Relaxed structures from a DFT study of interstitial H near the interface of HfO2 on GaN(0001)

They can include metastable forms and reference structures, such as a clean host or a free molecule. Learned potentials proposed many of the starting structures, and made any amorphous part.

A periodic cell (Ga150H9Hf72N150O146, charge +1), relaxed in HSE06:
527
Lattice="11.037 11.47 0 -11.92 11.47 0 0.3635 -0.1144 23.3649" pbc="T T T"
N 0.614 1.689 0.143
N -2.528 2.68 0.077
N -1.207 7.895 0.092
N -10.486 10.297 0.094
N 1.003 10.284 0.119
N -5.195 11.915 0.081
N 6.276 11.928 0.076
N -2.969 14.102 0.101
N -6.142 14.899 0.101
N 5.323 14.902 0.094
N 2.122 15.476 0.129
N 1.382 18.519 0.15
N -1.67 19.377 0.081
N 2.602 4.035 0.202
N -6.601 6.421 0.159
N 4.89 6.438 0.151
N -4.474 8.656 0.2
N 7.015 8.672 0.211
N -7.319 9.37 0.212
N 4.182 9.393 0.224
N 0.137 13.118 0.206
N -0.942 16.218 0.153
N -0.401 4.847 0.327
N -3.456 5.671 0.28
N 1.898 7.091 0.257
N -2.138 10.961 0.317
N 9.344 10.987 0.302
N -8.256 12.495 0.326
N -3.909 17.134 0.274
N 3.232 12.489 0.382
Ga 0.566 8.467 0.728
Ga -2.646 9.109 0.706
Ga -8.68 10.636 0.75
Ga 0.106 19.934 0.694
Ga -3.087 20.594 0.716
Ga -0.743 2.954 0.786
Ga -3.948 3.833 0.803
Ga 4.406 4.62 0.766
Ga -5.634 10.099 0.84
Ga 2.809 10.636 0.779
Ga -3.43 12.345 0.795
Ga 8.042 12.369 0.764
Ga -1.188 14.416 0.843
Ga -4.371 15.29 0.794
Ga 3.917 16.077 0.753
Ga 0.812 16.754 0.819
Ga -2.084 17.609 0.819
Ga -1.671 6.198 0.88
Ga 5.851 10.11 0.851
Ga -11.798 11.46 0.949
Ga -6.524 13.137 0.854
Ga 4.953 13.142 0.876
Ga -9.64 13.726 0.936
Ga 1.809 13.703 0.928
Ga 3.09 19.107 0.91
Ga 1.409 5.35 0.971
Ga -4.849 6.89 0.96
Ga 6.649 6.896 0.958
Ga 3.609 7.688 0.959
Ga -0.325 11.436 0.981
N 0.52 8.425 2.733
N -2.588 9.162 2.715
N -8.744 10.703 2.742
N 8.037 12.276 2.733
N 4.001 16.075 2.74
N 0.073 19.9 2.698
N -3.027 20.647 2.714
N -0.788 3.055 2.76
N -3.902 3.851 2.763
N 4.463 4.614 2.759
N -1.697 6.135 2.809
N -7.905 7.652 2.829
N -5.65 10.001 2.791
N 5.84 10.013 2.804
N 2.738 10.698 2.771
N -11.843 11.468 2.849
N -3.447 12.258 2.755
N -6.537 13.04 2.79
N 4.947 13.044 2.806
N -1.241 14.503 2.806
N -4.337 15.313 2.764
N 0.915 16.817 2.775
N -2.138 17.604 2.776
N 1.39 5.362 2.879
N -4.811 6.884 2.858
N 6.678 6.891 2.859
N 3.604 7.667 2.875
N -0.369 11.446 2.881
N -9.636 13.762 2.858
N 1.833 13.758 2.855
Ga -2.564 2.573 3.403
Ga -0.385 4.837 3.446
Ga -3.459 5.62 3.449
Ga -1.247 7.934 3.405
Ga -4.34 8.696 3.411
Ga 7.145 8.702 3.416
Ga -7.421 9.449 3.4
Ga 4.076 9.466 3.435
Ga -10.496 10.179 3.407
Ga 0.987 10.176 3.437
Ga -2.162 10.938 3.41
Ga 9.321 10.953 3.394
Ga -5.206 11.769 3.423
Ga 6.285 11.78 3.428
Ga -8.299 12.472 3.415
Ga 3.177 12.479 3.418
Ga -3.014 14.031 3.419
Ga -6.11 14.829 3.406
Ga 5.356 14.835 3.407
Ga 2.253 15.56 3.421
Ga -0.837 16.302 3.421
Ga -3.891 17.088 3.436
Ga 4.446 17.836 3.437
Ga 1.349 18.607 3.404
Ga -1.693 19.398 3.377
Ga 0.508 1.791 3.461
Ga 2.73 4.083 3.459
Ga 4.91 6.371 3.464
Ga 1.82 7.167 3.456
Ga 0.065 13.246 3.473
N -1.702 19.379 5.349
N 0.501 1.788 5.399
N -2.568 2.552 5.366
N 2.72 4.082 5.402
N -0.382 4.84 5.398
N -3.462 5.615 5.392
N -6.565 6.376 5.379
N 4.923 6.378 5.403
N 1.824 7.144 5.405
N -1.257 7.909 5.369
N -4.342 8.669 5.366
N 7.14 8.673 5.372
N -7.429 9.426 5.356
N 4.059 9.435 5.385
N -10.523 10.184 5.364
N 0.96 10.184 5.39
N -2.149 10.945 5.365
N 9.333 10.952 5.351
N -5.213 11.728 5.365
N 6.272 11.735 5.37
N -8.31 12.477 5.362
N 3.169 12.482 5.367
N 0.059 13.251 5.41
N -3.016 14.016 5.379
N -6.107 14.797 5.359
N 5.369 14.802 5.357
N 2.266 15.557 5.375
N -0.828 16.309 5.382
N -3.902 17.084 5.386
N 1.371 18.604 5.364
Ga 2.281 2.283 5.991
Ga -0.815 3.062 6.044
Ga -3.898 3.823 5.999
Ga 4.492 4.593 6.012
Ga 1.385 5.355 6.026
Ga -1.696 6.129 6.025
Ga -4.798 6.893 6.011
Ga 6.692 6.896 6.021
Ga 3.597 7.657 6.024
Ga 0.497 8.41 6.037
Ga -2.585 9.172 6.027
Ga 8.899 9.176 6.019
Ga -5.667 9.939 5.995
Ga 5.822 9.947 6.011
Ga -8.754 10.691 5.991
Ga 2.728 10.699 6.01
Ga -0.382 11.457 6.002
Ga 11.098 11.459 5.99
Ga -3.453 12.226 6.012
Ga 8.031 12.232 6.01
Ga -6.54 12.999 5.973
Ga 4.938 13.002 5.976
Ga 1.838 13.758 5.987
Ga -1.258 14.532 6.037
Ga -4.338 15.295 6.002
Ga 4.037 16.063 5.996
Ga 0.935 16.823 6.012
Ga -2.136 17.599 6.014
Ga 3.14 19.119 5.995
Ga 0.053 19.875 6.009
N 2.28 2.276 7.933
N 4.495 4.584 7.949
N -5.675 9.92 7.944
N -8.762 10.684 7.937
N 11.095 11.465 7.944
N -6.532 12.975 7.91
N 4.945 12.975 7.914
N 1.838 13.75 7.93
N 7.147 15.279 7.948
N 4.048 16.053 7.936
N -0.807 3.057 8.013
N 1.382 5.345 7.989
N -1.702 6.115 7.984
N -4.802 6.886 7.969
N 6.682 6.889 7.979
N 3.585 7.641 7.981
N 0.486 8.396 7.99
N -2.587 9.168 7.983
N 8.893 9.171 7.979
N 5.809 9.925 7.959
N 2.719 10.689 7.954
N -0.384 11.466 7.954
N -3.451 12.205 7.965
N 8.028 12.207 7.964
N -1.25 14.528 8.01
N -4.332 15.281 7.953
N 0.936 16.814 7.976
N -2.144 17.586 7.976
N 3.136 19.106 7.955
N 0.043 19.864 7.967
Ga 2.732 4.057 8.546
Ga -8.298 12.476 8.528
Ga 3.178 12.484 8.539
Ga -6.108 14.754 8.537
Ga 5.368 14.756 8.532
Ga 2.286 15.529 8.541
Ga 0.533 1.758 8.595
Ga -0.384 4.857 8.644
Ga -3.478 5.604 8.584
Ga 4.912 6.368 8.606
Ga 1.822 7.133 8.614
Ga -4.353 8.671 8.633
Ga 7.129 8.675 8.644
Ga -7.434 9.416 8.586
Ga 4.05 9.425 8.605
Ga 0.942 10.197 8.568
Ga -2.125 10.939 8.638
Ga 9.353 10.941 8.636
Ga -5.226 11.692 8.578
Ga 6.253 11.699 8.59
Ga 0.091 13.232 8.596
Ga -3.028 13.984 8.584
Ga 8.45 13.984 8.586
Ga -0.829 16.328 8.637
Ga -3.916 17.076 8.59
Ga 4.463 17.837 8.59
Ga 1.376 18.602 8.597
Ga -1.725 19.364 8.641
Ga 0.498 21.66 8.553
Ga -1.285 7.894 8.65
N -8.274 12.472 10.45
N 2.765 4.033 10.481
N -3.504 5.586 10.532
N -7.45 9.412 10.541
N 0.934 10.2 10.5
N -5.218 11.665 10.521
N 6.256 11.674 10.536
N 3.197 12.485 10.461
N -6.105 14.725 10.461
N 5.373 14.729 10.455
N 2.318 15.509 10.476
N -3.943 17.058 10.539
N 0.49 21.662 10.487
N 0.563 1.761 10.57
N 4.88 6.356 10.57
N 1.797 7.118 10.596
N -1.295 7.882 10.607
N -4.366 8.675 10.586
N 7.112 8.678 10.6
N 4.031 9.422 10.56
N -2.102 10.936 10.601
N 9.374 10.938 10.601
N 0.12 13.237 10.571
N -3.032 13.953 10.557
N 8.448 13.952 10.557
N -0.823 16.327 10.648
N 4.433 17.828 10.555
N 1.352 18.587 10.579
N -1.736 19.352 10.6
N -0.377 4.855 10.654
Ga 2.373 2.26 11.11
Ga -0.809 3.026 11.068
Ga 4.525 4.528 11.12
Ga 1.469 5.276 11.127
Ga -4.815 6.891 11.14
Ga 0.466 8.451 11.115
Ga -8.775 10.712 11.06
Ga 2.704 10.724 11.078
Ga -6.52 12.957 11.14
Ga 1.923 13.743 11.125
Ga -1.251 14.499 11.072
Ga -4.373 15.255 11.056
Ga 7.105 15.253 11.053
Ga 4.081 16.001 11.105
Ga 1.019 16.749 11.117
Ga 0.024 19.914 11.112
Ga 6.667 6.891 11.156
Ga 3.565 7.658 11.192
Ga -0.343 11.45 11.248
Ga 11.136 11.44 11.24
Ga -3.481 12.136 11.162
Ga 7.996 12.138 11.175
Ga 4.95 12.968 11.153
Ga 3.116 19.124 11.181
Ga -1.782 6.121 11.292
Ga -2.604 9.161 11.338
Ga 8.878 9.161 11.341
Ga -5.71 9.936 11.259
Ga 5.77 9.944 11.282
Ga -2.222 17.593 11.296
O -8.984 10.995 12.847
O -0.893 2.766 12.918
O 2.069 5.255 12.936
H -2.638 9.255 12.895
H 8.866 9.253 12.896
O 2.486 11.03 12.859
O -6.532 12.715 12.94
O -1.336 14.251 12.923
O -4.415 15.134 12.925
O 7.064 15.126 12.923
O -7.124 15.678 12.945
O 4.344 15.683 12.932
O 1.592 16.72 12.935
O 2.51 2.338 12.999
O -5.089 6.869 12.981
O 6.404 6.861 12.999
O 0.631 8.619 12.985
O 4.904 12.753 12.951
O 2.041 13.869 13.023
O 0.185 20.069 12.989
O -2.242 6.227 13.06
O 3.394 7.85 13.078
O -5.839 9.903 13.12
O 5.641 9.916 13.146
O -11.584 11.51 13.117
O -0.12 11.538 13.123
O -3.618 12.06 13.089
O 7.851 12.062 13.105
O -2.66 17.704 13.072
O 2.931 19.312 13.068
Hf 0.692 1.894 13.94
Hf 1.531 7.032 13.877
Hf -3.115 13.917 13.891
Hf 8.367 13.919 13.905
Hf 1.072 18.481 13.892
Hf 0.236 13.379 13.981
Hf -5.064 5.073 14.075
Hf -7.979 12.248 14.12
Hf -5.496 16.541 14.104
Hf -6.364 8.001 14.171
Hf 5.138 8.017 14.186
Hf 3.474 12.28 14.157
Hf 3.34 4.329 14.331
Hf -10.249 10.162 14.319
Hf 1.22 10.185 14.326
Hf 2.872 15.779 14.312
O 4.699 6.011 14.626
Hf -4.601 11.034 14.601
Hf 6.887 11.056 14.646
O 4.242 17.477 14.608
O -0.053 5.966 14.656
O -0.499 17.431 14.694
Hf -2.064 6.169 14.993
O -4.69 8.97 14.976
O 6.835 8.976 14.973
Hf -2.509 17.636 15.007
O 1.475 3.387 15.118
O -2.51 4.073 15.054
O -8.393 10.417 15.139
O 3.079 10.432 15.15
O -2.956 15.542 15.05
O -10.038 12.268 15.161
O 1.437 12.27 15.152
O 1.013 14.855 15.206
O -1 1.807 15.353
O 2.404 5.894 15.403
O -1.48 13.27 15.356
O -7.909 13.942 15.402
O 3.516 13.986 15.441
O 1.952 17.335 15.421
O 1.434 8.273 15.455
O -6.341 11.802 15.534
O 5.121 11.849 15.536
O -4.187 13.163 15.517
O 7.321 13.162 15.541
O 1 19.723 15.472
O -4.064 6.282 15.568
O -4.503 17.726 15.585
O -0.152 10.153 15.796
O -5.934 15.53 15.803
O 5.573 15.531 15.764
O -0.569 21.622 15.804
O -2.96 10.681 15.871
O 8.571 10.71 15.88
O -7.208 8.329 16.109
O 4.278 8.347 16.101
O -1.8 7.911 16.233
O -2.231 19.395 16.215
Hf 0.686 4.898 16.272
Hf 0.224 16.39 16.337
Hf -3.672 8.788 16.657
Hf 7.846 8.836 16.659
Hf -1.238 11.61 16.672
Hf 10.295 11.646 16.669
Hf -5.892 13.649 16.689
Hf 5.542 13.666 16.701
O -1.531 5.263 16.828
Hf -7.288 10.328 16.833
Hf 4.18 10.354 16.836
Hf -2.153 3.1 16.912
Hf -9.36 13.592 16.904
Hf -2.576 14.579 16.893
O -1.964 16.718 16.857
Hf 2.979 7.067 17.005
Hf 2.055 13.639 17.006
Hf 2.514 18.547 16.997
Hf 0.021 8.547 17.146
O -5.251 10.116 17.146
O 6.236 10.164 17.096
O 2.451 4.21 17.234
Hf -0.446 20.034 17.16
O 4.595 5.811 17.348
O 4.158 17.256 17.303
Hf -4.856 5.426 17.396
O 0.765 6.537 17.425
O 1.93 15.765 17.381
Hf -5.303 16.898 17.442
O 0.372 12.659 17.548
O 0.286 18.049 17.494
O 0.889 1.253 17.621
O -0.154 3.622 17.6
O -4.405 14.889 17.583
O 7.057 14.9 17.588
O -0.591 15.061 17.637
O -8.376 11.897 17.683
O 3.073 11.938 17.686
O -4.649 7.461 17.899
O 6.903 7.481 17.9
O 2.054 8.836 17.859
O 1.623 20.333 17.86
O -2.14 12.882 18.031
O 9.366 12.873 18.019
O 3.939 14.253 18.081
O -0.863 10.149 18.174
O -7.621 14.168 18.165
O -1.271 21.659 18.186
O -5.78 12.361 18.352
O 5.625 12.356 18.354
O 8.197 9.569 18.65
O -3.289 9.484 18.672
Hf 3.704 4.627 18.834
Hf -1.138 5.594 18.787
O -3.086 5.814 18.799
O 4.425 9.751 18.805
Hf 3.329 16.141 18.805
O -3.561 17.216 18.84
O -7.062 9.846 18.857
Hf -1.595 17.045 18.861
O 2.975 6.615 19.1
O -0.828 7.568 19.118
Hf 6.353 10.528 19.13
O 2.618 18.152 19.072
O -1.534 19.076 19.105
Hf 0.053 2.329 19.205
Hf -5.08 10.519 19.155
Hf -0.425 13.69 19.201
O -6.146 16.216 19.248
O 5.383 16.271 19.243
O 1.675 14.155 19.371
O 1.905 3.267 19.496
O -1.561 3.659 19.527
Hf -7.551 12.477 19.606
Hf 3.801 12.561 19.608
Hf -3.681 7.537 19.745
Hf -8.612 8.865 19.706
Hf 2.851 8.852 19.71
O -1.88 15.161 19.664
Hf -4.008 19.043 19.708
Hf -1.818 10.385 19.94
Hf 9.643 10.5 19.921
O -0.07 0.606 20.312
O 2.341 10.68 20.294
O -0.527 11.972 20.313
O 6.464 8.906 20.43
O -9.068 10.668 20.385
O -3.535 11.563 20.418
O 7.874 11.617 20.407
O -5.076 8.886 20.458
O -6.16 11.46 20.745
O 5.203 11.454 20.709
O -6.381 13.891 20.739
O 4.976 13.915 20.724
O 0.91 16.535 20.79
O 0.901 19.33 20.836
O -2.405 8.602 20.931
O 3.824 4.673 20.997
O 1.444 7.904 20.957
O 3.44 16.145 20.968
O -2.875 20.234 20.974
O -1.464 5.804 21.067
O -7.495 7.875 21.14
O 4.055 7.929 21.112
O -9.065 12.993 21.137
Hf -5.79 15.806 21.145
O -1.874 17.364 21.071
O -4.662 6.404 21.205
O -0.312 9.774 21.223
O 7.353 14.754 21.197
Hf 5.58 15.831 21.157
O -5.055 17.906 21.172
O -0.735 21.334 21.171
O 0.019 2.941 21.329
Hf -0.568 7.73 21.259
O -0.301 14.278 21.299
O -4.006 14.839 21.274
Hf -1.096 19.298 21.273
O 1.228 5.256 21.364
O 2.457 12.882 21.356
Hf 2.022 3.367 21.545
Hf -1.755 3.846 21.517
Hf 6.551 12.725 21.454
Hf -4.791 12.757 21.476
Hf 1.635 14.753 21.483
Hf 2.166 17.874 21.453
Hf 2.74 6.445 21.593
Hf 1.009 11.335 21.582
Hf -10.456 11.389 21.56
Hf -1.947 15.386 21.689
Hf -5.74 8.017 22.108
Hf 5.813 8.03 22.066
H -3.667 17.245 22.648
H 0.223 4.949 22.715
H -3.2 5.811 22.661
H -1.68 10.873 22.672
H 9.796 10.866 22.657
H -7.938 12.495 22.677
H 3.514 12.473 22.732
